gaseous ZnMe(tBu), name: (tert-butyl)(methyl)zinc; ωB97X-D3(BJ); Zn Hirshfeld charge 0.48 e; Hirshfeld (stockholder) charge of the coordinated methyl group -0.24 e; Hirshfeld charge q(tBu) -0.24 e
gaseous Zn(EtCp), name: (ethylcyclopentadienyl)zinc; ωB97X-D3(BJ); Zn Hirshfeld charge 0.24 e; sum of Hirshfeld atomic charges over the ethylcyclopentadienyl ligand -0.24 e; Hirshfeld spin on Zn 0.88; Hirshfeld spin population on the ethylcyclopentadienyl ligand 0.12
gaseous Zn(NEtMe), name: (ethylmethylamido)zinc; ωB97X-D3(BJ); Zn Hirshfeld charge 0.27 e; net charge on the NEtMe moiety from Hirshfeld population analysis -0.27 e; Hirshfeld spin on Zn 0.86; Hirshfeld spin population of the ethylmethylamido group 0.14
gaseous ZnEt2(PMe3)⁻, doublet, in loosely held pieces, anion of: diethyl(trimethylphosphine)zinc; ωB97X-D3(BJ) (remark: the ion is at best metastable); Zn Hirshfeld charge 0.01 e; Hirshfeld spin on Zn 0.63
gaseous ZnEt2(OMe2)⁻, doublet, in loosely held pieces, anion of: (dimethyl ether)diethylzinc; ωB97X-D3(BJ) (remark: more diffuse functions might bind the anion more; the ion is at best metastable); Zn Hirshfeld charge 0.04 e; Hirshfeld spin on Zn 0.59
gaseous ZnMe(OSiH3)⁺, doublet, cation of: methyl(siloxo)zinc; ωB97X-D3(BJ); Zn Hirshfeld charge 0.69 e; Hirshfeld (stockholder) charge of the coordinated methyl group -0.06 e; Hirshfeld charge on the siloxo ligand 0.38 e; Hirshfeld spin on Zn 0.02; Hirshfeld spin population on CH₃ 0.00; Hirshfeld spin population on the siloxo ligand 0.98
gaseous ZnMePh, name: methyl(phenyl)zinc; ωB97X-D3(BJ); Zn Hirshfeld charge 0.49 e; Hirshfeld (stockholder) charge of the coordinated methyl group -0.23 e; Hirshfeld charge on the phenyl ligand -0.26 e
gaseous ZnMe(OMe), name: methoxo(methyl)zinc; ωB97X-D3(BJ); Zn Hirshfeld charge 0.56 e; Hirshfeld (stockholder) charge of the coordinated methyl group -0.20 e; methoxo ligand charge (Hirshfeld) -0.36 e
gaseous Zn(CH2tBu)Cl⁻, doublet, anion of: chloro(neopentyl)zinc; ωB97X-D3(BJ); Zn Hirshfeld charge -0.02 e; Hirshfeld charge on the neopentyl ligand -0.48 e; Cl Hirshfeld charge -0.50 e; Hirshfeld spin on Zn 0.77; Hirshfeld spin population on the neopentyl ligand 0.16; Hirshfeld spin on Cl 0.07
gaseous ZnCl2(NMe3), name: dichloro(trimethylamine)zinc; ωB97X-D3(BJ); Zn Hirshfeld charge 0.46 e; Hirshfeld charge q(Cl) per atom -0.35 e; Hirshfeld charge on the trimethylamine ligand 0.24 e
gaseous ZnCl2(py)⁺, doublet, cation of: dichloro(pyridine)zinc; ωB97X-D3(BJ); Zn Hirshfeld charge 0.59 e; Hirshfeld charge q(Cl) per atom -0.04 e; Hirshfeld charge on the pyridine ligand 0.48 e; Hirshfeld spin on Zn 0.01; Hirshfeld spin population ρ_spin of each Cl 0.50; Hirshfeld spin population on the pyridine ligand 0.00
gaseous ZnMe(NMe2)⁻, doublet, anion of: (dimethylamido)(methyl)zinc; ωB97X-D3(BJ) (remark: the ion is at best metastable); Zn Hirshfeld charge -0.02 e; Hirshfeld (stockholder) charge of the coordinated methyl group -0.43 e; Hirshfeld charge on the NMe2 ligand -0.55 e; Hirshfeld spin on Zn 0.74; Hirshfeld spin population on CH₃ 0.14; Hirshfeld spin population on the dimethylamido ligand 0.12